When the fluorine-on-oxygen substitutional defect in amorphous indium-gallium-zinc oxide (In:Ga:Zn molar ratio of 2:1:1) (O site, original bond lengths 1.97 Å (Zn) and 2.16, 2.18, 2.26 Å (In)) is calculated with DD-PBE0 (remark: a learned potential made the glass; not checked against measurements; one site in one model), the Fermi level, counted upwards from the conduction band minimum, at which the ion takes two electrons and parts into a neutral O vacancy and a distant ion (charge +1) is 0.45 eV.
We ran DFT-r2SCAN on an O atom (bonded to 2 In and 1 Ga; 3.99 Å from the defect) at interstitial H (charge +1; as a hydroxyl; nearest metals Ga at 2.3 Å, Ga at 2.7 Å, In at 2.7 Å, Ga at 2.8 Å and Ga at 2.9 Å) in amorphous oxide of In and Ga in the atomic ratio 1:2 (remark: such values missed their lab check; a learned potential made the glass; includes a lasting rearrangement of the glass) and found that its quadrupole coupling C_Q of ¹⁷O is 4.61 MHz and its field-gradient asymmetry η is 0.13.
When a Si dangling bond (backed by three Si, a centre of the Pb family) with added Br near the interface of interface between SiO2 and Si(001) in model 3 (0.9 Å on the silicon side of interface no. 1) is calculated with HISS (remark: one site in one model; the site was built around H, so may be tight; a lower structure may be missing; not checked against measurements), the passivation reaction energy (negative if exothermic) exchanging atoms with Br2 molecules (Fermi level at mid-gap of Si) is -2.14 eV and the passivation reaction energy (negative if exothermic) from HBr, releasing 1/2 H2 (Fermi level at mid-gap of Si) is -1.57 eV.
When Ce on the Mo site in 2H-MoSe2 (using elemental reference phases for the atomic chemical potentials) is calculated with r2SCAN+rVV10 with HSE06 band edges (remark: not checked against measurements), the formation energy with Fermi level in mid gap is -0.12 eV and the most stable charge with Fermi level in mid gap is -1 e.
When an O atom (bonded to 1 In and 2 Zn; 2.81 Å from the defect) at interstitial H (charge -1; as H on metal; nearest metals Zn at 1.7 Å, Ga at 1.7 Å, Zn at 2.6 Å, Ga at 3.2 Å and In at 3.3 Å) in amorphous phase of In-Ga-Zn-O with 1:1:2 cation stoichiometry is calculated with DFT-r2SCAN (remark: not checked against measurements; a learned potential made the glass; usually not the lowest form at this charge; includes a lasting rearrangement of the glass; without the cell's charged background, about 0.2 eV higher per unit of positive charge; with the core hole its sign may differ), the initial-state O 1s binding-energy shift (relative to its element's mean in the defect-free film) is -0.39 eV and the initial-state O 1s binding-energy shift (relative to the same atom without the defect) is 0.16 eV.
We ran r2SCAN+rVV10 on the etch step (*Si)(*SiH)SiBr2 + HBr(g) → (*SiH)SiBr3 + *SiH (HBr breaking the Si-Si back bond; once the site has reacted with 1 HBr) on Si(110) surface with each topmost Si atom bonded to one H atom (simulation cell of 1.25 nm²) (remark: not checked against measurements) and found that its adsorption energy before reaction (negative if bound) is -0.27 eV and its reaction energy (from the separated reactants to the product) is -2.18 eV.
When one excess W atom in methyl-terminated silicate glass (SiCOH) having 2 methyl groups per 3 Si atoms (q = +1, midgap Fermi level, mean over the most stable site in each supercell) is calculated with DD-PBE0 on r2SCAN geometries (remark: not checked against measurements; the glass is a bond-switching model; this method may prefer other sites), the solution energy (against a free W atom) is -2.20 eV.
We ran r2SCAN on HSE06 geometries on Bi on the Al site in alpha-Al2O3 (charge -1, spin 1/2, about C3 symmetry, nucleus: Al with 6 O at 1.88 to 1.99 Å, 3.2 Å from the atom with the most spin) (remark: the isotropic part lacks core polarization) and found that its isotropic ²⁷Al hyperfine coupling a is 1.21 MHz and its axial ²⁷Al hyperfine coupling b (A∥ = a + 2b) is 2.14 MHz.
When Al,Nb-codoped polar orthorhombic HfO2 (Pca2₁) with 6.25% Al and 6.25% Nb on the cation sites (-2% biaxially strained (001) film, disorder represented by a single Hf28Al2Nb2O64 SQS, concerted polarization flip along the tetragonal pathway) is calculated with DFT-PBEsol (remark: the same calculation in r2SCAN+rVV10 missed its lab check; the tetragonal structure is distorted; real films switch at far lower fields), the intrinsic coercive field from the path's steepest slope (forward) is 15.4 MV/cm and the intrinsic coercive field from the path's steepest slope (backward) is 20.1 MV/cm.
When a surface Rh atom (bonded to H and 9 Rh, and to N of the adsorbate; 0.2 Å above the adsorbate-free surface's top heavy atom) beside the adsorbed product of the step NH3 → NH2* + H* (NH3 dissociates at a bond to H) on adsorbate-free Rh (111) facet (at a coverage of 1.01/nm²) is calculated with RPBE ΔSCF on r2SCAN+rVV10 geometries (remark: the product may have lower forms), the core-level Rh 3d5/2 binding energy (from the Fermi level, calibrated to one measured line) is 307.19 eV and the core-level Rh 3d5/2 binding-energy shift (relative to the substrate's own line) is -0.03 eV.
When an O atom (bonded to 1 H at 1.00 Å, 1 Al at 1.74 Å and 1 In at 2.13 Å; bonded to the added H; 2.1 Å into the amorphous InGa3Zn2O8 from the interface) at N on O's site with added H (charge +6; 1.6 Å into the amorphous InGa3Zn2O8 from the interface) in a stack of a-Al2O3 on a-InGa3Zn2O8 is calculated with HSE06 ΔSCF (remark: atoms' shifts narrowly missed their lab check; one small model of the interface; includes a wider rearrangement of the stack; an unsure alignment), the core-level O 1s binding-energy shift (relative to the same atom without the defect) is 2.58 eV.
We ran DFT-HSE06 on Be on Ga's site next to Sn on Ga's site in β-Ga2O3 (space group C2/m) (charge +1, spin 1/2, on the Ga site with 4 O at a mean 1.84 Å and the Ga site with 6 O at a mean 2.00 Å, about Cs symmetry, nucleus: Ga with 4 O at 1.83 to 1.88 Å, 4.39 Å from the atom with the most spin) and found that its quadrupole coupling eQVzz/h of ⁶⁹Ga is 17.9 MHz, its field-gradient asymmetry η is 0.45 and its net spin on the atom (in its Voronoi cell) is 0.000 electrons.
When the reaction Al(iPr-amd)I2* → AlI2* + iPr-amd* on Al/Cu-terminated η2-CuAl(001) (axes b < c < a) (iPr-amd: N,N'-diisopropylacetamidinate) is calculated with optB88-vdW//rev-vdW-DF2 (remark: the same calculation in rev-vdW-DF2 missed its lab check), the activation barrier from the adsorbed reactant is 0.40 eV and the energy of the transition state relative to the gas-phase reactant is -1.76 eV.
When S on O's site next to a vacancy of O in alpha-quartz SiO2 (space group P3221) (charge -1, spin 1/2, about C1 symmetry, nucleus: Si with 2 O at 1.66 to 1.69 Å, 1 S at 2.15 Å and 1 Si at 2.37 Å, with the most spin) is calculated with r2SCAN on HSE06 geometries (remark: a lower, rearranged state exists), the net spin on the atom (in its Voronoi cell) is 0.325 electrons.
We ran r2SCAN+rVV10 on the reaction Si-CH3 + HBr → Si-Br + CH4 of one molecule with one Si-CH3 bond in organosilicate glass (SiCOH) with one methyl group to three Si (modelled as Si30C10O55H30) (at one 1.84 Å bond picked for a low transition state, with the attacked Si bonded to 3 O and 1 C, and the leaving C to 3 H and 1 Si at angles of 111°, 111° and 111° to the bond) (remark: the glass is a bond-switching model) and found that its zero-point correction to the energy of the molecule beside the bond before it reacts (relative to the free gas and the empty glass) is 0.05 eV, its zero-point correction to the transition-state energy (relative to the free gas and the empty glass) is 0.08 eV and its zero-point correction to the reaction energy (from the free gas and the empty glass, with the by-product removed to the gas) is 0.08 eV.
We ran DFT-r2SCAN on a cadmium divacancy in zinc blende CdTe (space group #216) (in the q = -2 charge state) (remark: such values missed their lab check, which had only other elements) and found that its initial-state Cd 3d binding-energy shift from the perfect crystal (one atom 7.4 Å from the defect's centre) is 0.11 eV.
We ran ωB97M-V//ωB97X-D3(BJ) on the product complex of the gas-phase abstraction Ru(C2H5)Cp(CO)2 + F → Ru(CH3CH)Cp(CO)2 + HF (doublet state) (remark: not checked against measurements) and found that its enthalpy at 298 K relative to the separated reactants is -195.2 kJ/mol.
We ran ωB97M-V//ωB97X-D3(BJ) on gaseous Co(SiCl3)(CO) (name: carbonyl(trichlorosilyl)cobalt) (remark: not checked against measurements; unsure, as CCSD(T) disagrees) and found that its adiabatic electron affinity is 2.03 eV.
When a bilayer of GaSe-type Ga2SSe (S-Ga-Ga-Se from the bottom) on SnS2 sliding from AbC AbbA to AbC BccB stacking (site letters run upward, cations lowercase and anions uppercase, layers constrained to equal in-plane lattice constants) is calculated with r2SCAN+rVV10 (remark: not checked against measurements), the lattice constant is 3.660 Å, the biaxial strain of the SnS2 layer is 0.13 %, the biaxial strain of the GaSe-type Ga2SSe (S-Ga-Ga-Se from the bottom) layer is -0.12 %, the magnitude of the electrostatic potential step across a lone GaSe-type Ga2SSe layer on this lattice is 0.216 V, the change in the electrostatic potential step (vacuum above minus below) is 7.2 mV and the switchable 2D polarization (half the magnitude of the change in the vertical dipole per area) is 0.032 pC/m.
We ran DFT-r2SCAN on an In atom (bonded to 5 O; 3.36 Å from the defect) at an O vacancy holding two H (charge 0; as two H on metals; the missing O was bonded to 4 In; nearest metals In at 2.1 Å, In at 2.2 Å, In at 2.3 Å, In at 2.4 Å and Ga at 3.2 Å) in amorphous In-Ga-Zn oxide (In:Ga:Zn = 4:1:1) (remark: not checked against measurements; a learned potential made the glass; with the core hole its sign may differ) and found that its initial-state In 1s binding-energy shift (relative to its element's mean in the defect-free film) is 0.05 eV and its initial-state In 1s binding-energy shift (relative to the same atom without the defect) is 0.04 eV.
We ran LAK on r2SCAN geometries on Zn2SnO4 (P4122) with Ta on 12.5% of the Zn sites (3.1×10²¹ cm⁻³) (periodic array of neutral dopants, site beside 6 O, at the undoped r2SCAN lattice, site symmetry 1, no spin-orbit coupling) (remark: not checked against measurements; its carriers are neither clearly free nor bound) and found that its mean energy of the lowest majority-spin Ta d level in the conduction band (above the valence band edge) is 3.17 eV, its bottom of the lowest majority-spin Ta d level in the conduction band (above the valence band edge) is 3.04 eV, its top of the lowest majority-spin Ta d level in the conduction band (above the valence band edge) is 3.29 eV, its filling of the lowest majority-spin Ta d level in the conduction band is 98 % and its share on Ta of the lowest majority-spin Ta d level in the conduction band is 71 %.
We ran r2SCAN ΔSCF on a complex of N on the O site and H in an interstitial position in α-quartz GeO2 (space group #152) (charge 0, atom: O with 2 Ge at 1.76 to 1.77 Å, 2.2 Å from the defect) (remark: such values missed their lab check) and found that its core-level O 1s binding-energy shift (relative to the perfect crystal) is 0.14 eV, its initial-state part of the O 1s shift (relative to the perfect crystal) is 0.18 eV and its final-state (screening) part of the O 1s shift (relative to the perfect crystal) is -0.04 eV.
When Au on the Ga site in hexagonal GaN (defect charge +1, electron spin 3/2, point symmetry close to C_3v) is calculated with PBEsol on HSE06 geometries, the net spin on all the Au atoms is 0.77 electrons, the net spin on all the Ga atoms is 0.09 electrons and the net spin on all the N atoms is 2.14 electrons.
We ran DFT-PBEsol on the band of the In-C stretch of CH3 bonded to In (one mode per cell) at the reacting site after the step InMe3 → InMe2* + Me* on bare Mo(110) (1.1 nm² cell) (remark: not checked against measurements; the product may have lower forms) and found that its infrared intensity (per cell, field normal to the surface) is 9.6 km/mol.